Nb6FeSn2 in P31m, neutral Nb vacancy (13-fold site), 27-atom cell, from the pure elements / DFT-r2SCAN / formation energy 2.0 eV
hexagonal Ti6CuGa2 in P-62m / BEEF-vdW / formation energy -0.2 eV per atom
Hf2NbGa in P4/mmm, (110) surface, 9.7 Å film / DFT-r2SCAN / surface energy 1.9 J/m²
hexagonal WNi2 in P6/mmm, (10-10) slab, film thickness 7.0 Å / DFT-HSE06 / calculated band gap 0.0 eV
HfCrP in Pnma, (001) surface, 3.7 Å film / DFT-r2SCAN / calculated band gap 0.0 eV
rhombohedral La4ZnAl2 in R-3m, (10-11) slab, film thickness 13.4 Å / DFT-HSE06 (remark: doubtful: it includes the strain energy of another functional's geometry) / surface energy 1.0 J/m²
monoclinic Hf2Ni2BiSb in C2/m / rVV10 (remark: doubtful: the average over energy may be far from the value at the Fermi level itself, and can even change the other way) / density of states within about 0.4 eV of the Fermi level 0.634 states/eV per atom
ZrNi3Ge2Si2 in Pm, neutral Si-on-Ge antisite (6-fold site), 32-atom cell, from the pure elements / r2SCAN+SOC (remark: doubtful: it includes the strain energy of another functional's geometry) / formation energy -0.7 eV
orthorhombic PtPd8Sn2 in Immm, (001) slab, film thickness 5.9 Å / DFT-r2SCAN (remark: doubtful) / density of states within about 0.2 eV of the Fermi level 0.718 states/eV per atom
trigonal Zr3IrRhAuZn3 in P3, neutral Zn vacancy, supercell size: 27 atoms, reference: pure elements / PET-OMat-S (machine-learned potential) / formation energy 1.5 eV
hexagonal LaCu3Ge2 in P6_3/mmc / DFT-PBEsol / density of states within about 0.4 eV of the Fermi level 0.400 states/eV per atom
Cd5HgSe6 in Cm, Cu substituting for Cd (site 4 of 5), 1 in 15 / DFT-r2SCAN / lattice constant a 15.97 Å / lattice constant b 4.313 Å / lattice constant c 10.28 Å / mean distance from the doped site to its 4 nearest neighbours 2.434 Å / change in volume per atom -1.931 %